formula  case  functional  total net spin on hydrogen atoms [electrons]  total net spin on hafnium atoms [electrons]  total net spin on oxygen atoms [electrons]  total net spin on scandium atoms [electrons]
baddeleyite-type HfO2  Sc_Hf–H_i complex, defect charge +1, electron spin 1/2, point symmetry ~C1  r2SCAN on HSE06 geometries  0.00  -0.04  1.05  -0.01